{"compound": "tetragonal barium iron titanium oxide (BaFe₂TiO₆)", "space_group": "P4/mmm", "system": "in the unit cell of BaFe₂ZrO₆", "method": "DFT (PBEsol)", "remark": "doubtful", "mean distance to the nearest neighbour [Å]": 2.007, "mean distance from the Ti site to its 12 nearest neighbours [Å]": 2.518}
{"compound": "tetragonal iron gallium telluride (FeGa₂Te₄)", "space_group": "P4̄2m", "system": "+2% biaxial (001) strain at constant perpendicular cell length", "method": "DFT (PBE)", "mean distance to the nearest neighbour [Å]": 2.643, "shortest distance from Te to its first shell of neighbours [Å]": 2.615, "longest distance from Te to its first shell of neighbours [Å]": 2.712}
{"compound": "orthorhombic thorium titanium boride (ThTiB₄)", "space_group": "Cmmm", "system": "in the unit cell of ThVB₄", "method": "DFT (r2SCAN)", "mean distance to the nearest neighbour [Å]": 2.045, "mean distance from the Ti site to its 11 nearest neighbours [Å]": 2.407}
{"compound": "monoclinic zirconium titanium tin sulfide (Zr₂TiSnS₈)", "space_group": "C2/m", "system": "+2.4% biaxial (100) strain at constant perpendicular cell length", "method": "DFT (PBE)", "mean distance to the nearest neighbour [Å]": 2.528, "shortest distance from Ti to its first shell of neighbours [Å]": 2.475, "longest distance from Ti to its first shell of neighbours [Å]": 2.479}
{"compound": "L10 MnGa", "system": "+1.5% biaxial (001) strain at constant perpendicular cell length", "method": "DFT (PBEsol)", "mean distance to the nearest neighbour [Å]": 2.631, "shortest distance from Mn to its first shell of neighbours [Å]": 2.631, "longest distance from Mn to its first shell of neighbours [Å]": 2.727}
{"compound": "trigonal In₂AlPSb₂", "space_group": "P3m1", "system": "in the unit cell of In₂AlAsSb₂", "method": "DFT (PBEsol)", "mean distance to the nearest neighbour [Å]": 2.616, "mean distance from the P site to its 4 nearest neighbours [Å]": 2.597}
{"compound": "hexagonal europium indium arsenide (EuIn₂As₂)", "space_group": "P6₃/mmc", "system": "uniaxial ε_[11̄00] = +2%, ε_⊥ = 0", "method": "DFT (PBEsol)", "mean distance to the nearest neighbour [Å]": 2.782, "shortest distance from As to its first shell of neighbours [Å]": 2.717, "longest distance from As to its first shell of neighbours [Å]": 3.057}
{"compound": "orthorhombic ordered Hf₀.₂₅Zr₀.₇₅O₂", "space_group": "Amm2", "system": "sheared by +5.4% between the [001] and [010] axes", "method": "DFT (PBEsol)", "mean distance to the nearest neighbour [Å]": 2.066, "shortest distance from O to its first shell of neighbours [Å]": 2.052, "longest distance from O to its first shell of neighbours [Å]": 2.609}